Computed values

crystal & space group & case & functional & Bader charge of N (one atom 1.7 Å from the defect's centre) [e] & Bader charge of N (mean over 2 atoms 1.8 Å from the defect's centre) [e] & Bader charge of N (one atom 2.2 Å from the defect's centre) [e] & Bader charge of Si (mean over 2 atoms 2.8 Å from the defect's centre) [e] & Bader charge of Si (mean over 4 atoms 3.0 Å from the defect's centre) [e] & Bader charge of Si (one atom 3.2 Å from the defect's centre) [e] \\
\hline
β-Si₃N₄ & P6₃/m & hydrogen interstitial adjacent to germanium replacing silicon, charge state -1 & DFT (r2SCAN) & -2.16 & -2.15 & -2.04 & 3.10 & 3.10 & 3.12 \\